With DFT-PBEsol, we obtain for the (100) surface of AuAsTe (space group C2/m) (17.7 Å film) a computed band gap of 0.0 eV.

With DFT-PBEsol, we obtain for Ni substituting for Zn in Zn2Al7 (space group P-31m) (1 in 6) a substitution energy of -0.9 eV.

With DFT-r2SCAN, we obtain for Si replacing B (site 3 of 5) in GaB<sub>5</sub>P<sub>6</sub> (space group P1) (1 of 10 replaced) a substitution energy of 1.7 eV.

Calculations on SrAsP2 (space group P-1) with DFT-HSE06 yield a shear modulus (Hill average) of 27.29 GPa, a Young's modulus (Hill average) of 68.66 GPa, a Poisson's ratio (Hill average) of 0.258, a longitudinal speed of sound in a polycrystal of 4.594 km/s, a transverse speed of sound in a polycrystal of 2.623 km/s and an elastic Debye temperature of 303.0 K.

Calculations on a neutral Ge vacancy (next to 1 Si and 3 Sn) in SnSiGe2 (space group P3m1) (32-atom cell) with r²SCAN+rVV10 yield a density of states within about 0.4 eV of the Fermi level of 0.216 states/eV per atom.

With DFT-HSE06, we obtain for WSeO6 (space group P312) (remark: doubtful: it includes the strain energy of another functional's geometry) an energy of mixing from SeO3 and WO3 in the P6322 structure of -44.05 meV/atom.

Calculations on Pd replacing Cu in Sr<sub>2</sub>CuO<sub>3</sub> (space group Immm) (1 of 5 replaced) with PET-MAD-S 1.6 (machine-learned potential) yield a substitution energy of 0.0 eV.

With DFT-PBEsol, we obtain for the (0 0 1) face of Ca<sub>2</sub>Pd<sub>2</sub>Au<sub>3</sub> (space group C2/m) (6.4 Å thick film) a density of states within about 0.2 eV of the Fermi level of 0.442 states/eV per atom.

Calculations on a neutral Cl vacancy (site 1 of 2) in LaHCl2 (space group R3m) (28-atom cell) with r²SCAN+D3(BJ) yield a computed widest gap near the Fermi level of 3.346 eV and a computed gap between filled and empty levels of 1.050 eV.

With DFT-HSE06, we obtain for the (1 1 0) face of La<sub>2</sub>YNi (space group P4mm) (4.9 Å thick film) (remark: doubtful) a density of states within about 0.2 eV of the Fermi level of 0.832 states/eV per atom.

Calculations on a neutral P vacancy (next to 2 Mo, 1 P and 2 W) in W2Mo2P5As3 (space group Cm) (36-atom cell) with DFT-r2SCAN yield a mean outward shift of the defect site's first shell of neighbours of 0.063 Å and a largest shift of a host atom of 0.189 Å.

Calculations on Zr replacing La in Ba<sub>2</sub>LaFeO<sub>6</sub> (space group Fm-3m) (1 of 4 replaced) with DFT-PBEsol (remark: doubtful: the cell isn't fully relaxed) yield a computed widest gap near the Fermi level of 0.436 eV and a computed gap between filled and empty levels of 0.000 eV.